| Formula | System | Theory | Remark | Result |
|---|---|---|---|---|
| adlayer of iPr-amd on Ni/Si-terminated NiSi(010) (axes b < a < c) | 1.73 nm² cell, iPr-amd: N,N'-diisopropylacetamidinate | optB88-vdW//rev-vdW-DF2 | not checked against measurements; a forced packing, past saturation | mean formation energy per adsorbate (2.3 per nm², against CH4(g), NH3(g) and H2(g)) 5.52 eV |
| adlayer of acac on Si-terminated CoSi2(111) | 1.12 nm² cell, acac: acetylacetonate | optB88-vdW//rev-vdW-DF2 | not checked against measurements; the surface itself rearranges; the thin slab's top layer has slid | mean formation energy per adsorbate (4.5 per nm², against CH4(g), H2O(g) and H2(g)) 4.57 eV; mean formation energy per adsorbate (5.4 per nm², against CH4(g), H2O(g) and H2(g)) 4.82 eV |
| adlayer of IrCp on Si-terminated IrSi(011) (axes b < a < c) | surface cell area 1.57 nm² | optB88-vdW//rev-vdW-DF2 | not checked against measurements | mean formation energy per adsorbate (4.4 per nm², against Ir(s), CH4(g) and H2(g)) 5.61 eV |
| adlayer of MoCp on Mo(111) | surface cell area 1.2 nm² | r2SCAN+rVV10//rev-vdW-DF2 | not checked against measurements | mean formation energy per adsorbate (0.8 per nm², against Mo(s), CH4(g) and H2(g)) 3.80 eV; mean formation energy per adsorbate (1.7 per nm², against Mo(s), CH4(g) and H2(g)) 3.89 eV; mean formation energy per adsorbate (2.5 per nm², against Mo(s), CH4(g) and H2(g)) 4.04 eV; mean formation energy per adsorbate (3.3 per nm², against Mo(s), CH4(g) and H2(g)) 4.06 eV |
| SiCl adlayer on Mo/Si-terminated t-MoSi$_2$(110) | surface cell area 1.25 nm² | optB88-vdW//rev-vdW-DF2 | not checked against measurements | mean formation energy per adsorbate (0.8 per nm², against SiH4(g), HCl(g) and H2(g)) -1.51 eV; mean formation energy per adsorbate (3.2 per nm², against SiH4(g), HCl(g) and H2(g)) -1.50 eV; mean formation energy per adsorbate (5.6 per nm², against SiH4(g), HCl(g) and H2(g)) -1.52 eV; mean formation energy per adsorbate (7.2 per nm², against SiH4(g), HCl(g) and H2(g)) -1.48 eV; mean formation energy per adsorbate (8.0 per nm², against SiH4(g), HCl(g) and H2(g)) -1.44 eV |
| an adlayer of SiH3 on Si/Ti-terminated C54-TiSi2(131) (axes a < b < c) | 1.11 nm² cell | rev-vdW-DF2 | not checked against measurements; at best metastable in rev-vdW-DF2 | mean formation energy per adsorbate (7.2 per nm², against SiH4(g) and H2(g)) -0.64 eV |
| an adlayer of atomic Hf on Hf/N-terminated HfN(100) | 1.03 nm² cell | r2SCAN+rVV10//rev-vdW-DF2 | not checked against measurements; lies above a mixture of thinner and denser layers in rev-vdW-DF2; the program warned about an electronic state; may be too high, as it was run without spin | mean formation energy per adsorbate (1.9 per nm², against Hf(s)) 1.58 eV; mean formation energy per adsorbate (3.9 per nm², against Hf(s)) 0.96 eV; mean formation energy per adsorbate (5.8 per nm², against Hf(s)) 0.65 eV; mean formation energy per adsorbate (6.8 per nm², against Hf(s)) 0.54 eV; mean formation energy per adsorbate (7.8 per nm², against Hf(s)) 0.34 eV |
| atomic Ir adlayer on Al/Ir-terminated IrAl(110) | surface cell area 1.02 nm² | RPBE//rev-vdW-DF2 | not checked against measurements | mean formation energy per adsorbate (1.0 per nm², against Ir(s)) 1.53 eV; mean formation energy per adsorbate (15.6 per nm², against Ir(s)) 0.28 eV |
| atomic C adsorbed on Al-terminated γ-TiAl(110) | surface cell area 1.37 nm² | r2SCAN+rVV10//rev-vdW-DF2 | not checked against measurements; the slab's lower magnetic state isn't used | mean formation energy per adsorbate (0.7 per nm², against CH4(g) and H2(g)) 1.34 eV |
| CH$_3$O/Al$_3$Ti(110) adlayer system with Al termination | surface cell area 1.4 nm² | rev-vdW-DF2 | not checked against measurements | mean formation energy per adsorbate (0.7 per nm², against CH4(g), H2O(g) and H2(g)) -0.27 eV; mean formation energy per adsorbate (2.9 per nm², against CH4(g), H2O(g) and H2(g)) -0.35 eV; mean formation energy per adsorbate (4.3 per nm², against CH4(g), H2O(g) and H2(g)) -0.30 eV; mean formation energy per adsorbate (5.7 per nm², against CH4(g), H2O(g) and H2(g)) -0.26 eV; mean formation energy per adsorbate (7.1 per nm², against CH4(g), H2O(g) and H2(g)) -0.23 eV |
| an adlayer of CH3C on Rh(211) | 1.07 nm² cell | RPBE//rev-vdW-DF2 | - | mean formation energy per adsorbate (0.9 per nm², against CH4(g) and H2(g)) 1.58 eV; mean formation energy per adsorbate (2.8 per nm², against CH4(g) and H2(g)) 1.68 eV; mean formation energy per adsorbate (3.7 per nm², against CH4(g) and H2(g)) 1.73 eV; mean formation energy per adsorbate (5.6 per nm², against CH4(g) and H2(g)) 1.84 eV; mean formation energy per adsorbate (7.5 per nm², against CH4(g) and H2(g)) 2.00 eV; mean formation energy per adsorbate (8.4 per nm², against CH4(g) and H2(g)) 2.14 eV |
| adlayer of EtCp on Al/Co-terminated CoAl(110) | surface cell area 0.91 nm² | optB88-vdW//rev-vdW-DF2 | not checked against measurements | mean formation energy per adsorbate (1.1 per nm², against CH4(g) and H2(g)) 5.67 eV; mean formation energy per adsorbate (2.2 per nm², against CH4(g) and H2(g)) 5.67 eV; mean formation energy per adsorbate (4.4 per nm², against CH4(g) and H2(g)) 6.16 eV |
| layer of P adatoms on Si-terminated PtSi (011) (axes b < a < c) | surface cell area 1.58 nm² | optB88-vdW//rev-vdW-DF2 | not checked against measurements; the surface itself rearranges | mean formation energy per adsorbate (12.7 per nm², against PH3(g) and H2(g)) -0.37 eV; mean formation energy per adsorbate (15.2 per nm², against PH3(g) and H2(g)) -0.25 eV |
| CHC/Al$_3$Ta(110) adlayer system with Al termination | surface cell area 1.4 nm² | rev-vdW-DF2 | not checked against measurements; the surface itself rearranges; a forced packing, past saturation | mean formation energy per adsorbate (12.9 per nm², against CH4(g) and H2(g)) 4.13 eV |
| an adlayer of NH on Ni(111) | 0.85 nm² cell | rev-vdW-DF2 | not checked against measurements; the surface itself rearranges; at best metastable in rev-vdW-DF2 | mean formation energy per adsorbate (15.3 per nm², against NH3(g) and H2(g)) 0.80 eV |
| (100) facet of δ-Ni$_2$Si (b < a < c setting), Ni-terminated, with adsorbed SiCl | surface cell area 1.05 nm² | optB88-vdW//rev-vdW-DF2 | not checked against measurements | mean formation energy per adsorbate (1.0 per nm², against SiH4(g), HCl(g) and H2(g)) -1.66 eV; mean formation energy per adsorbate (5.7 per nm², against SiH4(g), HCl(g) and H2(g)) -1.82 eV; mean formation energy per adsorbate (7.6 per nm², against SiH4(g), HCl(g) and H2(g)) -1.86 eV; mean formation energy per adsorbate (8.6 per nm², against SiH4(g), HCl(g) and H2(g)) -1.69 eV; mean formation energy per adsorbate (9.6 per nm², against SiH4(g), HCl(g) and H2(g)) -1.55 eV; mean formation energy per adsorbate (10.5 per nm², against SiH4(g), HCl(g) and H2(g)) -1.39 eV |